We ran B2GP-PLYP-D3(BJ)//ωB97X-D3(BJ) on the gas-phase dissociative electron attachment e⁻ + GaMe2(OH) → GaMe2⁻ + OH (remark: not checked against measurements) and found that its thermodynamic energy threshold E_thr at 0 K is 3.75 eV.
When the gas-phase electron-impact dissociative ionization e + POBr → PO⁺ + Br + 2e is calculated with PBE0-D3(BJ)//ωB97X-D3(BJ) (remark: not checked against measurements), the thermodynamic energy threshold E_thr at 0 K is 11.76 eV.
We ran ωB97M-V//ωB97X-D3(BJ) on the gas-phase dissociative electron attachment e⁻ + InH2(OMe) → InH2 + OCH3⁻ (remark: not checked against measurements) and found that its thermodynamic energy threshold E_thr at 0 K is 1.83 eV.
When the gas-phase dissociative electron attachment e⁻ + MoCpBr2 → MoCpBr⁻ + Br is calculated with ωB97M-V//ωB97X-D3(BJ) (remark: not checked against measurements), the thermodynamic energy threshold E_thr at 0 K is 2.28 eV.
We ran PBE0-D3(BJ)//ωB97X-D3(BJ) on the gas-phase dissociative ionization e⁻ + Sr(O2CH) → Sr + O2CH⁺ (rearranged) + 2 e⁻ (remark: not checked against measurements) and found that its thermodynamic energy threshold E_thr at 0 K is 12.33 eV.
When the gas-phase dissociative electron attachment e⁻ + TiCl3(NMe2) → TiCl2(NMe2)⁻ + Cl is calculated with r2SCAN-D4//ωB97X-D3(BJ) (remark: not checked against measurements), the thermodynamic energy threshold E_thr at 0 K is 3.39 eV.
We ran PBE0-D3(BJ)//ωB97X-D3(BJ) on the DEA reaction of an isolated Co(SiH3) molecule yielding Co⁻ and neutral SiH3 (remark: not checked against measurements) and found that its thermodynamic energy threshold E_thr at 0 K is 1.52 eV.
We ran r2SCAN-D4//ωB97X-D3(BJ) on the gas-phase dissociative electron attachment e⁻ + MoMeF → MoF⁻ + CH3 (remark: not checked against measurements; a ground state's spin is unsure) and found that its thermodynamic energy threshold E_thr at 0 K is 1.70 eV.
We ran B2GP-PLYP-D3(BJ)//ωB97X-D3(BJ) on electron-impact ion-pair formation from gas-phase MoCl5(AsH3) giving MoCl4(AsH3)⁺ and Cl⁻ (remark: not checked against measurements) and found that its thermodynamic energy threshold E_thr at 0 K is 6.69 eV.
We ran PBE0-D3(BJ)//ωB97X-D3(BJ) on non-resonant production of the Mo⁺/Cl⁻ ion pair by electron impact on gaseous MoCl (remark: not checked against measurements) and found that its thermodynamic energy threshold E_thr at 0 K is 7.42 eV.
We ran CCSD(T)//ωB97X-D3(BJ) on the gas-phase dissociative ionization e⁻ + SiMe3(NCO) → SiMe3 + NCO⁺ + 2 e⁻ (remark: not checked against measurements) and found that its thermodynamic energy threshold E_thr at 0 K is 17.07 eV.
We ran r2SCAN-D4//ωB97X-D3(BJ) on electron-impact cracking of RuH(PF3) gas to RuH⁺ + PF3 + 2e⁻ (remark: not checked against measurements; a ground state's spin is unsure) and found that its thermodynamic energy threshold E_thr at 0 K is 10.59 eV.